## monoclinic WPtSe₄ (No. 10)
PET-OMat-S (machine-learned potential) results
remark: doubtful: it includes the strain energy of another functional's geometry
enthalpy of formation: -0.19 eV atom⁻¹

## fcc Ti
DFT-PBE results
mean density of states in a window of roughly ±0.2 eV centred on EF: 1.726 states/eV per atom
avg. Fermi velocity vF: 3.421 10⁵ m/s
polycrystalline shear modulus in the Voigt-Reuss-Hill approximation: 33.61 GPa
Young's modulus (Voigt–Reuss–Hill average): 91.51 GPa
c11: 129.8 GPa
c12: 100.3 GPa
observed: Ti (P63/mmc): shear modulus 43.8 GPa (293 K, isotropic aggregate); Ti (hcp, P63/mmc): Young's modulus 110 GPa

## rhombohedral ordered CdSe₀.₅Te₀.₅ (No. 166)
rev-vdW-DF2 results
mean density of states in a window of roughly ±0.2 eV centred on EF: 0.344 states/eV per atom
avg. Fermi velocity vF: 4.531 10⁵ m/s
energy relative to the P4/nmm phase: -6.25 meV/atom

## VMoTe2 (P-3m1)
DFT-PBE results
remark: doubtful
mean density of states in a window of roughly ±0.2 eV centred on EF: 0.589 states/eV per atom
avg. Fermi velocity vF: 2.773 10⁵ m/s
spin polarization P close to the Fermi level: 86.67 %
largest atomic spin magnetic moment: 1.624 μ_B